Computed values

DD-RSH-CAM predicts that a Rh_{Al} center in cubic ordered AlSb0.75As0.25 (P-43m, No. 215) (ordered alloy) has a nearest-neighbour Rh–As distance, charge state -2 of 2.47 angstrom and a Rh displacement from the ideal lattice site, charge state -2 of 0.24 angstrom.